First-principles data

With r²SCAN, we obtain for t-phase HfO$_2$ (space group P42/nmc) with 3.12 cation% Sc and 3.12 cation% P (fully relaxed, single Hf$_{30}$ScPO$_{64}$ SQS) (remark: the same calculation in r2SCAN+rVV10 missed its lab check) an energy difference from the polar Pca2_1 phase, E − E(Pca2_1) of 0.2 meV per formula unit.
Calculations on Zn on Si's site near the interface of amorphous SiO2 on amorphous InGaZnO4 (2.3 Å into the amorphous SiO2 from interface 1, at a site bonded to 4 O) with r²SCAN (remark: one site in one model; includes a wider rearrangement of the stack; involves a charge at which the stack's own anions bond to each other; not converged with the cell's size; the same calculation in HSE06 missed its lab check) yield a U_eff = E(q+1) + E(q−1) − 2E(q) at q = 0 of 0.98 eV and a U_eff = E(q+1) + E(q−1) − 2E(q) at q = -1 of 0.41 eV.
Calculations on one impact of a neutral 50 eV Ar atom on Si(100)-(2×1):H with one H per dimer Si atom (75° off-normal incidence, trajectory 1.61 Å from H sitting 1.4 Å above the top and 0.75 Å from H sitting 1.4 Å above the top, 0 K substrate, depths referenced to the uppermost host atom, positive downward, negative above it) with r2SCAN molecular dynamics (remark: one trajectory, not a mean) yield a depth coordinate of the projectile at time 25.9 fs of -3.21 angstrom, a depth coordinate of the projectile at time 30.1 fs of -3.05 angstrom, a depth coordinate of the projectile at time 64.7 fs of -1.92 angstrom, a depth coordinate of the projectile at time 91.2 fs of -1.82 angstrom, a depth coordinate of the projectile at time 96.9 fs of -1.90 angstrom and a depth coordinate of the projectile at time 137.1 fs of -3.09 angstrom.
Calculations on a S interstitial defect (S$_{\mathrm{i}}$) in orthorhombic TiSi (#62) (H$_2$S and H$_2$ partial pressures of 1 bar each, compound formation neglected) with RPBE on rescaled r2SCAN geometries (remark: not checked against measurements) yield a log10 of the sulfur solubility (atoms per host atom) at 100 °C of -46.2, a log10 of the sulfur solubility (atoms per host atom) at 400 °C of -27.0 and a log10 of the sulfur solubility (atoms per host atom) at 800 °C of -17.9.
Calculations on an O atom (neighbours Zn at 2.01 Å (which has 5 O), Zn at 2.07 Å (4 O), In at 2.11 Å (5 O), Zn at 2.13 Å (5 O)) in amorphous oxide with a metal composition of In:Ga:Zn = 3:1:1 (quenched structure 8, no defects, broadening of 1 eV, energy axis shifted so the ZnO peak matches experiment) with r2SCAN with half a core hole (remark: not checked against measurements; a learned potential made the glass) yield an O K-edge absorption cross section at the 1st of 4 peaks of 1.15 Mb, a σ$_{abs}$ at O K-edge peak 2 of 4 of 0.78 Mb, a peak absorption cross section σ$_{peak}$ at the oxygen K edge (3rd peak out of 4) of 0.51 Mb and a photoabsorption cross-section σ at O K-edge peak 4 of 4 of 0.53 Mb.
With r2SCAN+rVV10, we obtain for Hf$_{0.5}$Zr$_{0.5}$O$_2$:(Si,Ce) in the polar Pca2₁ phase, on 3.12% and 3.12% of cation sites respectively (fully relaxed, single Hf$_{15}$Zr$_{15}$SiCeO$_{64}$ SQS) (remark: not checked against measurements) a unit-cell edge length a of 5.251 angstrom, a b of 5.036 angstrom and a c-axis lattice parameter of 5.074 angstrom.
With HSE, we obtain for a Be-for-Mg substitution (Be$_{\mathrm{Mg}}$) in MgAl$_2$O$_4$ spinel (atoms exchanged with reservoirs of the pure elements) (remark: not checked against measurements) a formation energy with the Fermi level at midgap of 0.70 eV, a thermodynamically stable charge state at E$_F$ = E$_{VBM}$ + E$_g$/2 of 0.00 e, a formation energy E$_f$ of the defect with charge +2 for a Fermi level at the top of the valence band of 0.04 eV, a formation energy E$_f$ of the defect with charge +1 for a Fermi level at the top of the valence band of 0.33 eV and a formation energy E$_f$ of the defect with charge 0 for a Fermi level at the top of the valence band of 0.70 eV.
Calculations on a Mn–Be defect pair (Mn$_{\mathrm{Ga}}$–Be$_{\mathrm{i}}$) in wurtzite GaN (Cs geometry, charge q = +2) with RPBE at r2SCAN's lattice yield an average distance between the defect Be atom and 3 neighboring N atoms of 1.676 angstrom.
With r2SCAN+rVV10//rev-vdW-DF2, we obtain for Pt(CH$_2$CHCH$_2$)$_2$ adsorbate on the Si-terminated (011) surface of PtSi (axis setting b < a < c) precovered with 17.7 Pt atoms per nm² (lateral cell area: 1.58 nm²) (remark: the same calculation in rev-vdW-DF2 missed its lab check on clean surfaces; the surface itself rearranges) an adsorption energy ΔE$_{ads}$ (exothermic negative) of -3.65 eV.
With transition-state theory on r2SCAN+rVV10, we obtain for the reaction Si-Si + HCl → Si-Cl + H-Si of one molecule with one Si-Si bond in SiOₓ glass (x = 1.75, simulated as Si$_{40}$O$_{70}$) (at a 2.38 Å bond chosen as representative, where the Si under attack is bound to 3 O and 1 Si and the departing Si to 3 O and 1 Si, the latter's back bonds at 107°, 108° and 118° to the bond) (remark: not checked against measurements; the glass is a bond-switching model; other bonds change too; no tunnelling or back reaction) a log10 of the attempt frequency in s⁻¹ at 25 °C, including the zero-point energy factor of 12.9, a log10 rate coefficient (s⁻¹, molecule already at the bond, 400 °C) of 0.8, a log10(r/s⁻¹) for the per-bond rate r at 400 °C and an equilibrium gas pressure of 1 bar of -5.8, a log10 of the attempt frequency in s⁻¹ at 400 °C, including the zero-point energy factor of 12.4, a log10 rate coefficient (s⁻¹, molecule already at the bond, 900 °C) of 5.6 and a log10(r/s⁻¹) for the per-bond rate r at 900 °C and an equilibrium gas pressure of 1 bar of -0.9.
Calculations on a C atom (in C2H6Ga; bonded to 3 H and Ga; one of 2 alike) of reacted GaMe3 (split into C2H6Ga (on O) and C2H6 (with CH3 from the slab, with no bond to the surface)) on (101)-oriented α-cristobalite SiO$_2$ with 4.9 × 10¹⁴ surface OCH$_3$ groups/cm² (surface coverage 0.61 nm⁻²) with r2SCAN+rVV10 (remark: other products may be lower) yield a C–H bond length of 1.09 angstrom, a C–Ga bond length of 1.95 angstrom and a height relative to the topmost heavy atom of the surface before adsorption of 0.6 angstrom.
With r2SCAN with a full core hole, we obtain for an O atom (neighbours Ga at 1.84 Å (which has 4 O), Zn at 1.91 Å (4 O), Zn at 1.92 Å (5 O)) in amorphous oxide with a metal composition of In:Ga:Zn = 3:2:1 (quenched structure 4, no defects, broadening of 1 eV, energy axis shifted so the ZnO peak matches experiment) (remark: not checked against measurements; a learned potential made the glass) an O K-edge absorption cross section at the 1st of 3 peaks of 1.07 Mb, a σ$_{abs}$ at O K-edge peak 2 of 3 of 0.91 Mb and a peak absorption cross section σ$_{peak}$ at the oxygen K edge (3rd peak out of 3) of 0.50 Mb.
With PBEsol on HSE06 geometries, we obtain for Mg on Si's site next to Ti on Si's site in beta-Si3N4 (P63/m) (charge -1, spin 1/2, about C1 symmetry, nucleus: Ti with 4 N at 1.77 to 1.91 Å, part of the defect, 4.59 Å from the atom with the most spin) a Voronoi spin population of the atom of -0.001 electrons.
With r2SCAN ΔSCF on r2SCAN+rVV10 geometries, we obtain for a C atom (bonded to 2 H, N and C; C-N 1.46 Å, C-C 1.53 Å; one of 5 alike) of intact adsorbed Hf(NEt2)4 on Ru(0001)-(2×2) with 0.25 ML of O in hcp sites (surface coverage 0.57 nm⁻²) (remark: not checked against measurements) an initial-state part of the C 1s shift (relative to C bonded to 2 H, N and C in gaseous Hf(NEt2)4, a mean over 8 such atoms, after adding the adsorbate-free surface's work function) of 1.21 eV.
Calculations on a substitutional Pt atom (Pt$_{\mathrm{Ge}}$) in diamond-cubic Ge (at the measured lattice, charge +1, spin 1/2, about C3v symmetry, nucleus: Ge with 1 Pt at 2.41 Å and 3 Ge at 2.46 Å, 2.41 Å from the atom with the most spin) with PBEsol on HSE06 geometries (remark: sensitive to the k-mesh; rough, as it's sensitive to the k-mesh; the isotropic part lacks core polarization) yield an isotropic component of the germanium-73 hyperfine tensor of -55.3 MHz and a b(⁷³Ge) (hyperfine tensor with A∥ = a + 2b) of -7.41 MHz.
Calculations on an O atom (bonded to 3 Ga; 2.70 Å from the defect) at an O vacancy holding two H (charge 0; as two H on metals; the missing O was bonded to 3 Ga; nearest metals Ga at 1.9 Å, Ga at 2.0 Å, Ga at 2.1 Å, Ga at 3.7 Å and Ga at 3.9 Å) in amorphous In-Ga oxide (In:Ga = 1:5) with r²SCAN (remark: not checked against measurements; a learned potential made the glass; with the core hole its sign may differ) yield an O 1s BE shift (initial state only) vs. mean O BE of the defect-free film of 0.45 eV and a defect-induced initial-state shift in the O 1s binding energy of the same atom of -0.02 eV.
With r2SCAN with half a core hole, we obtain for an O atom (neighbours In at 2.09 Å (which has 4 O), In at 2.15 Å (6 O), In at 2.16 Å (3 O); 2.3 Å from the defect) at an O vacancy (charge 0; the missing O was bonded to 2 In and 2 Zn; nearest metals In at 1.7 Å, Zn at 2.2 Å, In at 2.4 Å, Zn at 2.6 Å and Zn at 3.3 Å) in amorphous In-Zn oxide (In:Zn = 2:1) (remark: such values missed their lab check; a learned potential made the glass) a ΔE$_{onset}$ (O K-edge XAS, relative to the same atom without the defect) of -0.59 eV and a shift of the intensity-weighted mean energy of the O K-edge absorption vs. the same atom with the defect absent of -0.32 eV.
Calculations on an added Ca atom in a-Zn$_2$SiO$_4$ (charge state 0, ground-state site in each structural model, averaged over models) with r²SCAN (remark: a learned potential made the glass; charge or spin leaves the guest in some cells) yield a Bader charge of Ca of 1.60 e and a total magnetic moment of 0.0 Bohr magnetons.
With optB88-vdW//rev-vdW-DF2, we obtain for the reaction cyclo[CH(SiH3)CHCHCHCH]* → cyclo[CH(SiH2)CHCHCHCH]* + H* on Ni/Si-terminated NiSi(010) (axes b < a < c) (remark: not checked against measurements) a ΔE$_r$ (each adsorbed species calculated separately) of -0.47 eV.
Calculations on an As vacancy near the interface of Al2O3 on cation-terminated In0.5Ga0.5As(001) (2.0 Å into the In0.5Ga0.5As from interface 1, the upper cation-terminated (001) face of In0.5Ga0.5As against Al2O3, at a site bonded to 2 Ga + 2 In) with r²SCAN (remark: one site in one model; one charge is only metastable; includes a wider rearrangement of the stack; the same calculation in HSE06 missed its lab check) yield an E(+3/+1) − E$_V$, with E$_V$ of In$_{0.5}$Ga$_{0.5}$As of -0.63 eV, an E(+2/+1) − E$_V$, with E$_V$ of In$_{0.5}$Ga$_{0.5}$As of -1.20 eV, an E(+1/0) − E$_V$, with E$_V$ of In$_{0.5}$Ga$_{0.5}$As of 0.43 eV, an E(+1/-1) − E$_V$, with E$_V$ of In$_{0.5}$Ga$_{0.5}$As of 0.39 eV, an E(0/-1) − E$_V$, with E$_V$ of In$_{0.5}$Ga$_{0.5}$As of 0.35 eV and an E(-1/-2) − E$_V$, with E$_V$ of In$_{0.5}$Ga$_{0.5}$As of 1.53 eV.
Calculations on Pt migration by the interstitial mechanism in Ti2AlC (P63/mmc) with RPBE on r2SCAN geometries (remark: not checked against measurements) yield an E$_m$ in the (001) plane of 0.42 eV, an upper-bound activation energy for migration in three dimensions of 8.63 eV and a dissolution energy of Pt at the rate-limiting saddle point (reference: bulk platinum) of -0.32 eV.
With HSE, we obtain for a N–Ta defect pair (N$_{\mathrm{O}}$–Ta$_{\mathrm{Zr}}$) in baddeleyite (ZrO$_2$) (charge -1, spin 1/2, on the O site with 4 Zr at a mean 2.21 Å, about C1 symmetry, nucleus: Ta with 6 O at 2.06 to 2.26 Å and 1 N at 2.11 Å, part of the defect and with the most spin) (remark: transition-metal guests' couplings missed their lab check; much of the isotropic part may be the PAW potential's error; the PAW potential made test molecules' isotropic parts too large; the orbital term is left out, and may be large; the isotropic part lacks core polarization; in a test radical the isotropic part was over 25% off the all-electron value) a principal ¹⁸¹Ta HFCC (lowest in magnitude) of -242 MHz, a ¹⁸¹Ta principal hyperfine constant of second-largest magnitude of -424 MHz and a largest-magnitude principal value of A(¹⁸¹Ta) of -475 MHz.
With PBEsol on HSE06 geometries, we obtain for a Ge–Zr defect pair (Ge$_{\mathrm{Y}}$–Zr$_{\mathrm{Y}}$) in cubic Y$_2$O$_3$ (#206) (net charge +1, electron spin 1/2, host Y sites with 6 bonds to O averaging 2.28 Å and 6 averaging 2.28 Å, symmetry close to C1) (remark: this charge is never the stable one) a net unpaired spin on all germanium atoms combined of 0.43 electrons, a net unpaired spin on all oxygen atoms combined of 0.52 electrons, a net unpaired spin on all yttrium atoms combined of 0.04 electrons and a net unpaired spin on all zirconium atoms combined of 0.01 electrons.
With transition-state theory on rev-vdW-DF2//r2SCAN+rVV10, we obtain for the reaction F* + SiF3* → SiF4 (ligand's removal by a reducing agent's fragment; following SiF4 → SiF3* + F*; the grafted Si is bonded to two Cu of the surface) on bare Cu(111) surface (lateral cell area of 0.88 nm²) (remark: not checked against measurements) a decadic logarithm of the kinetic constant for passing over the barrier, k in s⁻¹, at 100 °C of 8.9, a decadic logarithm of the kinetic constant for passing over the barrier, k in s⁻¹, at 200 °C of 9.6, a decadic logarithm of the kinetic constant for passing over the barrier, k in s⁻¹, at 300 °C of 10.1 and a decadic logarithm of the kinetic constant for passing over the barrier, k in s⁻¹, at 400 °C of 10.4.
With GGA-PBEsol, we obtain for interstitial N at the 1/2⟨110⟩ 60° dislocation in Pt (Fm-3m) (Burgers vector 1/2⟨110⟩, line along ⟨110⟩, glide plane (111), one defect per 8.3 Å of line) (remark: the same calculation in r2SCAN missed its lab check in other metals) a defect–dislocation binding energy, positive for attraction of 0.86 eV.
Calculations on interstitial Mn in zinc-blende GaP (F-43m) (in the lowest form on its migration path) with r²SCAN (remark: not checked against measurements) yield a relaxation volume of the defect with charge +2, electron chemical potential at the VBM of 16.3 Å^3 and a defect relaxation volume in charge state +2 at E$_F$ = E$_{CBM}$ of 10.2 Å^3.
Calculations on a freestanding anatase (I41/amd) TiO$_2$ (101) slab with 6 cation layers (unpassivated slab, 2×1 in-plane supercell, 2 Sm in place of Ti and 1 missing O per 39 Å², dopants in the second cation plane) with r2SCAN on r2SCAN+rVV10 geometries (remark: not checked against measurements) yield a solution energy (taking up bixbyite Sm2O3 and giving off rutile TiO2) of 0.663 eV per Sm and a change in the vacuum level difference across the slab relative to the undoped slab (surface closer to the dopants minus surface farther away) of -0.57 eV.
Calculations on near-interfacial oxygen vacancy in the Si$_4$O$_5$N$_2$/Si(001) system (z = 4.7 Å into amorphous Si$_4$O$_5$N$_2$, with z = 0 at interface 1) with HSE (remark: one site in one model; the defect moves or rebonds away from this site; its rebonding leaves an atom further out short of a bond; this method missed its lab check) yield a +1/0 CTL with respect to the VBM of Si of 0.42 eV.
With r²SCAN, we obtain for an O atom (bonded to 3 In and 2 Zn; 2.69 Å from the defect) at an O vacancy holding one H (charge +1; as H on metal; the missing O was bonded to 2 In and 2 Zn; nearest metals Zn at 1.9 Å, In at 2.0 Å, Zn at 2.3 Å, In at 2.4 Å and Zn at 3.3 Å) in amorphous ternary oxide containing indium and zinc in a mole ratio of 1 to 2 (remark: such values missed their lab check; a learned potential made the glass) a C_Q (e²qQ/h) of ¹⁷O of 2.12 MHz and an EFG asymmetry parameter η of 0.35.
With PBE0-D3(BJ)/SMD//B3LYP-D4, we obtain for NH$_3$-assisted hydrolysis of the Ge–Si bond in the SiGe cluster model Ge(SiH$_3$)$_3$-SiH$_3$ in aqueous solution (3 added explicit waters, c(etchant) = 1 mol/L, direct no-adduct path instead of the lowest path located) (remark: this method missed its lab check; ωB97M-V's barriers for Ge and SiGe are far above those from measured etch rates) a free energy of activation ΔG$_{act}$ (25 °C, max. rise from reactants or any prior minimum) of 185.2 kJ mol⁻¹.
Calculations on an O atom (bonded to 3 Ga and 1 Zn; 3.47 Å from the defect) at an O vacancy holding two H (charge +2; as one H on metal and a hydroxyl; the missing O was bonded to 3 Ga; nearest metals Ga at 1.8 Å, Ga at 1.8 Å, Ga at 2.5 Å, Ga at 3.3 Å and Ga at 3.4 Å) in amorphous ternary oxide containing gallium and zinc in a mole ratio of 5 to 1 with HSE06 on r2SCAN geometries (remark: such values missed their lab check; a learned potential made the glass) yield a C_Q (e²qQ/h) of ¹⁷O of -3.13 MHz.
Calculations on the oxidative addition Mo(CH$_2$CHCHCH$_2$)$_2$(g) + Si$_2$H$_6$(g) → Mo(CH$_2$CHCHCH$_2$)$_2$(SiH$_3$)$_2$(g) with ωB97X-D3(BJ) yield a Hirshfeld partial charge on the Mo atom of the first reactant of 0.45 e, a d(Si–Si) of the reacting bond in the second reactant of 2.33 angstrom, a Mayer bond order of the reactive silicon–silicon bond in reactant 2 of 0.95 and a Hirshfeld atomic charge of Si at the reaction center in reactant 2 of 0.2 e.